Simulation summary

When the (110) surface of Pb2SeTe (space group P4/nmm) (9.4 Å film) is calculated with HSE12, the electron affinity χ is 3.49 eV.